Simulation summary

Cu2CoNiF6 in R-3; PBE+U; largest atomic spin magnetic moment 2.770 μ_B
D022 Al3V; DFT-LDA; single-crystal elastic constant C33 292.4 GPa; single-crystal elastic constant C44 114.8 GPa; ν_VRH 0.174; polycrystalline longitudinal sound velocity 8.493 km/s; polycrystalline transverse sound velocity 5.337 km/s; elastic-constant Debye temperature T_D 725.2 K
rhombohedral InLuLa2O6 in R3; MACE-MPA-0 (machine-learned potential); volume per atom 15.5 Å³ per atom
tetragonal HfHg2Se4 in I-4; RPBE; heat of formation -0.64 eV per atom
tetragonal ordered KTa0.5Nb0.5S3 in P4/mmm; DFT-LDA; volume per atom 21.8 Å³ per atom
tetragonal AlLuO3 in I4/mcm; SevenNet-0 (machine-learned potential); heat of formation -3.30 eV per atom
tetragonal ordered Ge0.75Sn0.25 in P-4m2; PET-OMAD-S (machine-learned potential); Hill shear modulus 28.57 GPa; VRH-averaged elastic modulus E 73.05 GPa; single-crystal elastic constant C11 97.78 GPa; single-crystal elastic constant C12 25.17 GPa; single-crystal elastic constant C13 41.73 GPa; single-crystal elastic constant C33 81.62 GPa
GaNbC2 in P63mc; DFT (PBE) (remark: doubtful: the gap is so narrow that the bands may be inverted); hole effective mass (harmonic mean over directions) 0.670 m_0